First-principles data

r2SCAN gives CrVS3 [P21/m] (at 600 K) a frequency at 50% cumulative lattice thermal conductivity for 100 nm grains of 86 cm⁻¹ and a frequency at 90% cumulative lattice thermal conductivity for 100 nm grains of 194 cm⁻¹.

r2SCAN predicts that RbCo2Se3 [Cmcm, orthorhombic] (calculated at 300 K) has a frequency at 50% cumulative lattice thermal conductivity for 100 nm grains of 57 cm⁻¹ and a frequency at 90% cumulative lattice thermal conductivity for 100 nm grains of 179 cm⁻¹.

r2SCAN gives Y2O2(CN2) [P6_3/mmc, hexagonal] (calculated at 300 K) a frequency at 50% cumulative lattice thermal conductivity for 100 nm grains of 113 cm⁻¹ and a frequency at 90% cumulative lattice thermal conductivity for 100 nm grains of 205 cm⁻¹.

r2SCAN predicts that Ba4GaTaO8 [Cmmm, orthorhombic] (calculated at 300 K) has a frequency at 50% cumulative lattice thermal conductivity for 100 nm grains of 70 cm⁻¹ and a frequency at 90% cumulative lattice thermal conductivity for 100 nm grains of 317 cm⁻¹.

r2SCAN+rVV10 predicts that AuAlSe2 [Ibam] (at 600 K) has a frequency at 50% cumulative lattice thermal conductivity for 100 nm grains of 49 cm⁻¹ and a frequency at 90% cumulative lattice thermal conductivity for 100 nm grains of 284 cm⁻¹.

r2SCAN+U gives ZnNi2O4 [I4_1/a, tetragonal] (calculated at 300 K) a frequency at 50% cumulative lattice thermal conductivity for 100 nm grains of 103 cm⁻¹ and a frequency at 90% cumulative lattice thermal conductivity for 100 nm grains of 261 cm⁻¹.

r2SCAN+U predicts that Ba4NiO6 [R-3c, rhombohedral] (calculated at 600 K) has a frequency at 50% cumulative lattice thermal conductivity for 100 nm grains of 56 cm⁻¹ and a frequency at 90% cumulative lattice thermal conductivity for 100 nm grains of 221 cm⁻¹.

r2SCAN+U predicts that MgV2O2F6 [P1] (at 300 K) has a frequency at 50% cumulative lattice thermal conductivity for 100 nm grains of 66 cm⁻¹ and a frequency at 90% cumulative lattice thermal conductivity for 100 nm grains of 293 cm⁻¹.

r2SCAN+U predicts that NdFe3(BO3)4 [R32] (at 300 K) has a frequency at 50% cumulative lattice thermal conductivity for 100 nm grains of 94 cm⁻¹ and a frequency at 90% cumulative lattice thermal conductivity for 100 nm grains of 236 cm⁻¹.

r2SCAN+U predicts that Sr3YCoO6 [R-3c, rhombohedral] (calculated at 600 K) has a frequency at 50% cumulative lattice thermal conductivity for 100 nm grains of 92 cm⁻¹ and a frequency at 90% cumulative lattice thermal conductivity for 100 nm grains of 230 cm⁻¹.

r2SCAN predicts that CaRh2O4 [Fd-3m, cubic] (calculated at 300 K) has a frequency at 50% cumulative lattice thermal conductivity for 100 nm grains of 108 cm⁻¹ and a frequency at 90% cumulative lattice thermal conductivity for 100 nm grains of 248 cm⁻¹.

r2SCAN+rVV10 gives Ba2LaAlTe5 [Cmc2_1, orthorhombic] (calculated at 300 K) a frequency at 50% cumulative lattice thermal conductivity for 100 nm grains of 38 cm⁻¹ and a frequency at 90% cumulative lattice thermal conductivity for 100 nm grains of 102 cm⁻¹.